Simulation summary

When a W substitutional on Hf adjacent to a Lu substitutional on Hf in m-hafnia (charge -1, spin 1, about C1 symmetry, nucleus: Hf with 7 O at 2.04 to 2.24 Å, 3.41 Å from the atom with the most spin) is calculated with r2SCAN on HSE06 geometries, the spin density integrated over the atom's Voronoi cell is 0.008 electrons.
When a Pt substitutional on Si in zincblende silicon carbide (3C polytype, charge +1, spin 1/2, about C1 symmetry, nucleus: Si with 4 C at 1.88 Å, 3.15 Å from the atom with the most spin) is calculated with DD-PBE0 on HSE06 geometries, the spin density integrated over the atom's Voronoi cell is 0.018 electrons.
When Ga on Hf's site next to Y on Zr's site in HfZrO4 (Pc) (polar orthorhombic phase, Hf and Zr in alternate (001) planes, charge -1, spin 1/2, about C1 symmetry, nucleus: Hf with 7 O at 2.03 to 2.29 Å, 2.29 Å from the atom with the most spin) is calculated with PBEsol on HSE06 geometries (remark: this charge is never the stable one), the spin density integrated over the atom's Voronoi cell is -0.010 electrons.
We ran PBEsol on HSE06 geometries on Cr at an interstitial site adjacent to an Au substitutional in c-silicon (charge +1, spin 1, about C3v symmetry, nucleus: Si with 4 Si at 2.34 to 2.41 Å and 1 Cr at 2.50 Å, 2.5 Å from the atom with the most spin, mean of 3 alike) (remark: may be spin-contaminated) and found that its spin density integrated over the atom's Voronoi cell is 0.059 electrons.